DFT results

BAl4As4Sb (space group I-4m2) was studied in HISS, where its theoretical energy band gap equals 1.27 eV.